[r2SCAN] VMoFe [I4mm, No. 107]: RMS Fermi velocity vF,rms = 3.08 10⁵ m/s, majority-spin plasma frequency squared minus minority-spin plasma frequency squared = 0.0 eV²
[r2SCAN] Co3SnN [Pm-3m]: RMS Fermi velocity vF,rms = 2.71 10⁵ m/s, majority-spin plasma frequency squared minus minority-spin plasma frequency squared = 3.2 eV²
[r2SCAN+rVV10] Re2Cu8Al5 [I4/mmm, No. 139]: RMS Fermi velocity vF,rms = 6.56 10⁵ m/s, ħω_p (minimum over directions) = 1.90 eV, ρ × λ = 14.2 10⁻¹⁶ Ω m², resistivity–mean free path product along the most favorable axis = 10.1 10⁻¹⁶ Ω m², ρ0λ along the worst transport axis = 71.3 10⁻¹⁶ Ω m², maximum plasma frequency over all directions = 5.95 eV
[r2SCAN] NbB12 [Fm-3m, No. 225]: RMS Fermi velocity vF,rms = 9.29 10⁵ m/s
[r2SCAN] MoAlB4 [P6/mmm]: RMS Fermi velocity vF,rms = 5.41 10⁵ m/s
[r2SCAN] ZrAuAl [Pnma, No. 62]: RMS Fermi velocity vF,rms = 3.99 10⁵ m/s
[r2SCAN] 2H-TaS2 [P63/mmc]: RMS Fermi velocity vF,rms = 3.06 10⁵ m/s, r2SCAN mean in-plane plasma frequency ωp,∥ = 3.66 eV
[r2SCAN] Zr3Cu3Sb4 [I-43d]: RMS Fermi velocity vF,rms = 2.12 10⁵ m/s
[r2SCAN] Nb11Pt5 [I-42m]: RMS Fermi velocity vF,rms = 1.71 10⁵ m/s
[r2SCAN] YZrCo2Ge4 [Immm, No. 71]: RMS Fermi velocity vF,rms = 3.74 10⁵ m/s, plasma energy ratio max(ħω_p)/min(ħω_p) = 1.72
[r2SCAN] Sc2W2AlC2N [R-3m, No. 166]: RMS Fermi velocity vF,rms = 1.53 10⁵ m/s
[r2SCAN] ThCo2Ir3 [P6/mmm, No. 191]: RMS Fermi velocity vF,rms = 2.54 10⁵ m/s, majority-spin plasma frequency squared minus minority-spin plasma frequency squared = 0.0 eV²
[r2SCAN] Mn3B4 [Immm, No. 71]: RMS Fermi velocity vF,rms = 4.28 10⁵ m/s, majority-spin plasma frequency squared minus minority-spin plasma frequency squared = 5.6 eV²
[r2SCAN] Y2Ru2Te [R-3m, No. 166]: RMS Fermi velocity vF,rms = 3.78 10⁵ m/s, ratio of the second-smallest to the smallest plasma frequency = 2.2
[r2SCAN] Hf6SbTe [C2]: RMS Fermi velocity vF,rms = 2.18 10⁵ m/s
[r2SCAN] Ba4AlSi3 [Amm2]: RMS Fermi velocity vF,rms = 2.72 10⁵ m/s
[r2SCAN] HfNi2Si2 [I4/mmm, No. 139]: RMS Fermi velocity vF,rms = 5.79 10⁵ m/s
[r2SCAN] ScCoP [Pnma, No. 62]: RMS Fermi velocity vF,rms = 2.18 10⁵ m/s
[r2SCAN] CsRh3Bi5 [P6/mmm]: RMS Fermi velocity vF,rms = 2.04 10⁵ m/s, ratio of the second-smallest to the smallest plasma frequency = 1.7
[r2SCAN] Lu2IrSiTe [P63/mmc, No. 194]: RMS Fermi velocity vF,rms = 4.24 10⁵ m/s, ratio of the second-smallest to the smallest plasma frequency = 3.9
[r2SCAN] L10 PdHg: RMS Fermi velocity vF,rms = 11.10 10⁵ m/s, ratio of the second-smallest to the smallest plasma frequency = 1.0
[r2SCAN] MnRh3P [P4/nmm, No. 129]: RMS Fermi velocity vF,rms = 3.71 10⁵ m/s
[r2SCAN] PdBe12 [I4/mmm, No. 139]: RMS Fermi velocity vF,rms = 6.23 10⁵ m/s, plasma energy ratio max(ħω_p)/min(ħω_p) = 1.29
[r2SCAN] YIrGe2 [Immm, No. 71]: RMS Fermi velocity vF,rms = 5.20 10⁵ m/s
[r2SCAN] Fe2PdCu [I4/mmm, No. 139]: RMS Fermi velocity vF,rms = 6.05 10⁵ m/s, majority-spin plasma frequency squared minus minority-spin plasma frequency squared = 24.3 eV²
[r2SCAN] Sc3SnB [Pm-3m, No. 221]: RMS Fermi velocity vF,rms = 2.59 10⁵ m/s
[r2SCAN] ScNb2C2 [R-3m, No. 166]: RMS Fermi velocity vF,rms = 3.74 10⁵ m/s
[r2SCAN] NaNb3O4 [P-4m2, No. 115]: RMS Fermi velocity vF,rms = 2.66 10⁵ m/s
[r2SCAN] Ca3Ga4As [R-3m, No. 166]: RMS Fermi velocity vF,rms = 2.90 10⁵ m/s, ratio of the second-smallest to the smallest plasma frequency = 1.3
[r2SCAN] ordered MnAs0.25P0.75 [Pm, No. 6]: RMS Fermi velocity vF,rms = 2.54 10⁵ m/s
[r2SCAN] BaTi3Bi4 [Fmmm]: RMS Fermi velocity vF,rms = 3.94 10⁵ m/s, ratio of the second-smallest to the smallest plasma frequency = 5.8
[r2SCAN] VRe2 [P-3m1]: RMS Fermi velocity vF,rms = 6.54 10⁵ m/s